Calculated properties

DFT-LDA run on orthorhombic Sc6TeSe (Amm2), biaxially strained by +2% in the (001) plane finished: computed band gap = 0.00 eV
DFT (PBEsol) run on orthorhombic Sc3Ni (Cmcm), biaxially strained by -4.5% in the (001) plane finished: computed band gap = 0.00 eV
r2SCAN meta-GGA run on delafossite LaCuO2, biaxially strained by +3% in the (11-20) plane finished: computed band gap = 2.78 eV
PBEsol+SOC run on hexagonal ZrCo7 (P-6m2) finished: computed band gap = 0.00 eV
HSE06 hybrid DFT run on monoclinic Sc2InAgSe4 (P2/m) finished: computed band gap = 0.27 eV
BEEF-vdW run on orthorhombic Sr2HgAsSb (Cmc21) finished: computed band gap = 0.00 eV
r2SCAN meta-GGA run on SrAgTeI (P4/nmm) finished: computed band gap = 0.47 eV
r²SCAN0 run on MgSc2SnN4 (Pmm2) finished: computed band gap = 2.80 eV
HSE06 hybrid DFT run on tetragonal Sr4CaO5 (I4/m) finished: computed band gap = 4.84 eV
vdW-DF run on trigonal Nb3Al2Mo4 (P-3m1), under uniaxial strain of -4.5% in the [1-100] direction, other dimensions fixed finished: computed band gap = 0.00 eV
SOGGA11-X run on monoclinic Pd4Te3SeBr8 (Cm) finished: computed band gap = 2.27 eV
HSE06 hybrid DFT run on monoclinic PdCr2Te4 (C2/m) (remark: not the ground state) finished: computed band gap = 0.00 eV